Calculated properties

r2SCAN+rVV10 gives Zn3In2Te6 in C2, No. 5 a density of 5.70 g/cm³, an energy above competing phases of 10 meV/atom and a cohesive energy of 2.79 eV/atom.
r2SCAN predicts that ordered Sr0.5Ca0.5O2 in C2, No. 5 has a density of 3.84 g/cm³ and an energy above competing phases of 17 meV/atom.
r2SCAN+rVV10 predicts that Cs2Cu2ZrSe4 in C222, No. 21 has a density of 5.26 g/cm³, an energy above competing phases of 13 meV/atom and a cohesive energy of 4.13 eV/atom.
r2SCAN gives CoIr in P-6m2, No. 187 a density of 16.17 g/cm³, an energy above competing phases of 11 meV/atom, a cohesive energy of 5.91 eV/atom and a states at Fermi level of 0.72 per eV per atom.
r2SCAN gives Cs2U3O8(TeO3)2 in P-1 a density of 5.84 g/cm³, an energy above competing phases of -31 meV/atom and a cohesive energy of 5.52 eV/atom.
r2SCAN predicts that SiSe in Cmc2_1, No. 36 has a density of 3.47 g/cm³, an energy above competing phases of 54 meV/atom and a cohesive energy of 3.94 eV/atom.
r2SCAN predicts that ordered Sr0.5Ca0.5Al2 in F-43m, No. 216 has a density of 2.92 g/cm³, an energy above competing phases of 18 meV/atom, a cohesive energy of 3.35 eV/atom and a states at Fermi level of 0.44 per eV per atom.
r2SCAN predicts that AgInAl4Te8 in C2 has a density of 4.90 g/cm³, an energy above competing phases of 0 meV/atom and a cohesive energy of 3.21 eV/atom.
PBEsol gives La4In2O in I4/mmm, No. 139 a density of 6.61 g/cm³, an energy above competing phases of 130 meV/atom and a states at Fermi level of 0.81 per eV per atom.
r2SCAN gives Sc4Ni2InSi4 in C2/m, No. 12 a density of 4.81 g/cm³, an energy above competing phases of -8 meV/atom, a cohesive energy of 5.06 eV/atom and a states at Fermi level of 0.31 per eV per atom.
r2SCAN predicts that defect chalcopyrite HgGa2Te4 has a density of 6.16 g/cm³, an energy above competing phases of -20 meV/atom and a cohesive energy of 2.54 eV/atom. As measured, it has a density of 6.42 g/cm³ (tetragonal defect chalcopyrite type, directly measured density).
r2SCAN predicts that fergusonite NdNbO4 has a density of 6.22 g/cm³ and an energy above competing phases of -94 meV/atom.
r2SCAN+U predicts that spinel ZnFe2O4 in Fd-3m has a density of 5.31 g/cm³ and an energy above competing phases of 0 meV/atom. As measured, ZnFe2O4 (Fd-3m) has a density of 5.33 g/cm³ (spinel, X-ray density).
r2SCAN+rVV10 predicts that Y4O4S3 in Amm2, No. 38 has a density of 4.66 g/cm³, an energy above competing phases of 24 meV/atom and a cohesive energy of 6.67 eV/atom.
r2SCAN+rVV10 predicts that ordered Cd0.2Zn0.8Te in I-4, No. 82 has a density of 5.74 g/cm³, an energy above competing phases of 4 meV/atom and a cohesive energy of 2.58 eV/atom.
r2SCAN predicts that Pd4AuCd in C2/m has a density of 12.75 g/cm³, an energy above competing phases of -2 meV/atom, a cohesive energy of 3.72 eV/atom and a states at Fermi level of 0.49 per eV per atom.
r2SCAN gives Ca2SiSe4 in Pnma, No. 62 a density of 3.54 g/cm³, an energy above competing phases of 1 meV/atom and a cohesive energy of 4.26 eV/atom.
r2SCAN+rVV10 gives Cu2HgSiSe3S in Cm, No. 8 a density of 6.08 g/cm³, an energy above competing phases of 11 meV/atom and a cohesive energy of 3.50 eV/atom.
r2SCAN gives beta-HfF4 a density of 7.02 g/cm³, an energy above competing phases of 6 meV/atom and a cohesive energy of 6.05 eV/atom. As measured, it has a density of 7.13 g/cm³ (monoclinic) and a cohesive energy of 5.97 eV per atom (heats of formation).
r2SCAN+rVV10 predicts that RbTl2Sn2 in I4/mmm has a density of 7.32 g/cm³, an energy above competing phases of 15 meV/atom, a cohesive energy of 2.65 eV/atom and a states at Fermi level of 0.27 per eV per atom.
r2SCAN gives BaAu2Sn2 in P4/nmm, No. 129 a density of 9.70 g/cm³, an energy above competing phases of -36 meV/atom, a cohesive energy of 3.72 eV/atom and a states at Fermi level of 0.43 per eV per atom.
r2SCAN+U gives V4O7F5 in P1 a density of 3.40 g/cm³ and an energy above competing phases of 6 meV/atom.
r2SCAN predicts that Mg2NCl in R-3m, No. 166 has a density of 2.92 g/cm³, an energy above competing phases of 5 meV/atom and a cohesive energy of 3.76 eV/atom.
r2SCAN gives ordered In0.25Al0.75N in Cm, No. 8 a density of 4.50 g/cm³, an energy above competing phases of 85 meV/atom and a cohesive energy of 5.20 eV/atom.
r2SCAN+rVV10 gives Cs2ReCl6 in Fm-3m a density of 4.20 g/cm³, an energy above competing phases of -134 meV/atom and a cohesive energy of 3.65 eV/atom.
r2SCAN predicts that SrMg2Au in Cmcm, No. 63 has a density of 5.28 g/cm³, an energy above competing phases of -10 meV/atom, a cohesive energy of 2.66 eV/atom and a states at Fermi level of 0.51 per eV per atom.
r2SCAN gives rhombohedral perovskite LaAlO3 a density of 6.51 g/cm³, an energy above competing phases of -69 meV/atom and a cohesive energy of 6.83 eV/atom. Experimentally, LaAlO3 (R-3c) has a density of 6.532 g/cm³ (perovskite, from unit-cell volume).
PBEsol gives Y6GaSi2 in P-62m, No. 189 a density of 4.95 g/cm³, an energy above competing phases of 80 meV/atom and a states at Fermi level of 1.46 per eV per atom.
r2SCAN gives M-type LuTaO4 in C2/c a density of 9.82 g/cm³, an energy above competing phases of -60 meV/atom and a cohesive energy of 7.46 eV/atom. When LuTaO4 (phase not stated) is measured, the density is 9.75 g/cm³.
r2SCAN+rVV10 gives BaCd in Pm-3m, No. 221 a density of 5.61 g/cm³, an energy above competing phases of -23 meV/atom, a cohesive energy of 2.12 eV/atom and a states at Fermi level of 0.69 per eV per atom.
r2SCAN predicts that AgGa5Se8 in P-42m, No. 111 has a density of 5.15 g/cm³, an energy above competing phases of 6 meV/atom and a cohesive energy of 3.31 eV/atom.
r2SCAN gives Ti2TaSn in Cmcm, No. 63 a density of 9.17 g/cm³, an energy above competing phases of -9 meV/atom, a cohesive energy of 5.45 eV/atom and a states at Fermi level of 0.86 per eV per atom.